{"compound": "RuGe", "space_group": "Pnma", "method": "CHGNet 0.3.0 (machine-learned potential)", "total-energy difference E − E_P213 [meV/atom]": 12.70}
{"compound": "TaGe", "space_group": "Immm", "method": "RPA@r²SCAN", "total-energy difference E − E_P213 [meV/atom]": 81.21}
{"compound": "nickel germanide", "space_group": "P6₃/mmc", "method": "SCAN", "remark": "doubtful: it includes the strain energy of another functional's geometry", "total-energy difference E − E_P213 [meV/atom]": -147.7}
{"compound": "CsCl-type iron monosilicide", "method": "MACE-MPA-0 (machine-learned potential)", "total-energy difference E − E_P213 [meV/atom]": -11.32}
{"compound": "PtTi", "space_group": "C2/m", "method": "PET-OMAD-S (machine-learned potential)", "total-energy difference E − E_P213 [meV/atom]": -6.09}
{"compound": "CO", "space_group": "F-43m", "method": "RPA@r²SCAN", "remark": "doubtful: it includes the strain energy of another functional's geometry", "total-energy difference E − E_P213 [meV/atom]": 2961}